wurtzite GaN, (Hᵢ + Ca_Ga) complex, charge +1, spin 1/2, about C1 symmetry, nucleus: N with 4 Ga at 1.92 to 1.96 Å, 2.92 Å from the atom with the most spin
functional: PBEsol on HSE06 geometries
a_iso(¹⁴N): 1.60 MHz
axial part b of the ¹⁴N hyperfine interaction (A∥ = a_iso + 2b): 3.20 MHz
¹⁴N NQCC: 0.26 MHz
integrated spin magnetization in the atom's Voronoi volume: 0.060 electrons

wurtzite AlN (space group P6₃mc), (V_N + Zr_Al) complex, charge -1, spin 1/2, about Cs symmetry, nucleus: N with 4 Al at 1.87 to 1.95 Å, 3.52 Å from the atom with the most spin, mean of 2 alike
functional: DD-PBE0 on HSE06 geometries
a_iso(¹⁴N): 24.1 MHz
axial part b of the ¹⁴N hyperfine interaction (A∥ = a_iso + 2b): 2.46 MHz
integrated spin magnetization in the atom's Voronoi volume: 0.060 electrons